[PBE] In₂Ga₅AlN₈ [#156], -1.6% biaxial strain in the (0001) plane: hole effective mass (harmonic mean over directions) = 0.571 m_e, energy relative to the unstrained structure = 7.152 meV per atom, average in-plane stress (tensile positive) = -5.713 GPa
[PBEsol] orthorhombic KCNS (remark: doubtful): hole effective mass (harmonic mean over directions) = 1.402 m_e
[r²SCAN+D3(BJ)-ATM] Ca4GeN4 [P21/c]: hole effective mass (harmonic mean over directions) = 1.218 m_e
[LDA] SnGeSe₂ [#31], +1.6% biaxial strain in the (010) plane: hole effective mass (harmonic mean over directions) = 0.218 m_e, energy relative to the unstrained structure = 3.453 meV per atom, average in-plane stress (tensile positive) = 1.411 GPa
[PBEsol] Mg₂Ge₂N₃Cl₃ [#146], +3.6% biaxial strain in the (10-10) plane (remark: doubtful): hole effective mass (harmonic mean over directions) = 0.893 m_e
[PBE] GaAlN2 [Cm]: hole effective mass (harmonic mean over directions) = 0.579 m_e
[WC] RbInS₂ [#140]: hole effective mass (harmonic mean over directions) = 0.726 m_e
[PBEsol] ScGaAl₂N₄ [#6], +4.5% biaxial strain in the (010) plane (remark: doubtful): hole effective mass (harmonic mean over directions) = 1.267 m_e
[PBE] 21R-silicon carbide: hole effective mass (harmonic mean over directions) = 0.617 m_e; vs measured: SiC (6H, P63mc): hole mass 1 m_e
[r²SCAN] YScInN₃ [#8], +3% shear strain between [001] and [010]: hole effective mass (harmonic mean over directions) = 0.485 m_e, energy relative to the unstrained structure = 4.426 meV per atom, shear stress component = 3.633 GPa
[revPBE] ZrO2 [P42/nmc], -1.2% biaxial strain in the (110) plane (remark: doubtful): hole effective mass (harmonic mean over directions) = 1.630 m_e
[PBEsol] Ga₃AlO₆ [#8], -1% biaxial strain in the (010) plane (remark: doubtful): hole effective mass (harmonic mean over directions) = 3.140 m_e
[PBE] stannic oxide [#15] (remark: doubtful): hole effective mass (harmonic mean over directions) = 1.438 m_e
[PBEsol] Al3As2Sb [P3m1]: hole effective mass (harmonic mean over directions) = 0.227 m_e, VRH shear modulus G = 34.93 GPa, Hill-averaged Young's modulus = 88.76 GPa, elastic constant C11 = 116.8 GPa, elastic constant C12 = 40.48 GPa
[r²SCAN+D4] MgLa2O4 [I4/mmm], +0.75% shear strain between [110] and [001] (remark: doubtful): hole effective mass (harmonic mean over directions) = 1.762 m_e
[r²SCAN] YNbO4 [I-4m2], +2% uniaxial strain along [110] (remark: doubtful): hole effective mass (harmonic mean over directions) = 2.801 m_e
[revPBE+SOC] KMgYN₂ [#115], at 4 GPa (remark: doubtful): hole effective mass (harmonic mean over directions) = 2.854 m_e
[PBE] CaPbZrTiO₆ [#6], +1% biaxial strain in the (010) plane (remark: doubtful): hole effective mass (harmonic mean over directions) = 2.027 m_e
[PBEsol] AlGa₂PAs₂ [#44]: hole effective mass (harmonic mean over directions) = 0.173 m_e, VRH shear modulus G = 44.55 GPa, Hill-averaged Young's modulus = 111.7 GPa, polycrystalline Poisson's ratio ν (Hill average) = 0.254, Vickers hardness HV from an empirical formula = 6.727 GPa
[PBEsol] GaAlAsP [#8], -1.5% uniaxial strain along [100]: hole effective mass (harmonic mean over directions) = 0.222 m_e, energy relative to the unstrained structure = 1.803 meV per atom, longitudinal stress in uniaxial tension (+) or compression (−) = -1.786 GPa
[PBEsol] Rb₅Cl₃Br₂ [#71], +1% biaxial strain in the (001) plane, other dimensions held (remark: doubtful): hole effective mass (harmonic mean over directions) = 1.966 m_e
[PBEsol] AlInN2 [P4/mmm], on the lattice of ScInN2: hole effective mass (harmonic mean over directions) = 0.422 m_e
[PW91] Hf₃Si₃N₈ [#6] (remark: doubtful): hole effective mass (harmonic mean over directions) = 1.793 m_e
[LDA] B₄N₃As [#187]: hole effective mass (harmonic mean over directions) = 0.075 m_e
[PBEsol] SnSiN₂O [#9] (remark: doubtful): hole effective mass (harmonic mean over directions) = 2.457 m_e
[PBEsol] HfTi₃O₈ [#21], at 8 GPa (remark: doubtful): hole effective mass (harmonic mean over directions) = 2.027 m_e
[LDA] InAl₃Se₆ [#8] (remark: doubtful): hole effective mass (harmonic mean over directions) = 0.862 m_e
[PBEsol] Ca₃ReH₇ [#194] (remark: doubtful): hole effective mass (harmonic mean over directions) = 1.923 m_e
[PBEsol] wurtzite aluminum nitride, +3.6% shear strain between [0001] and [11-20]: hole effective mass (harmonic mean over directions) = 0.645 m_e, energy relative to the unstrained structure = 4.607 meV per atom, shear stress component = 3.904 GPa
[r²SCAN+rVV10] Sn5MgO6 [P4mm]: hole effective mass (harmonic mean over directions) = 1.326 m_e
[r²SCAN] Cd3P2 [Ia-3]: hole effective mass (harmonic mean over directions) = 0.119 m_e; vs measured: Cd3P2 (P42/nmc): hole mass 0.5 m_e
[PBEsol] Cs₃BiSbCl₉ [#156]: hole effective mass (harmonic mean over directions) = 1.343 m_e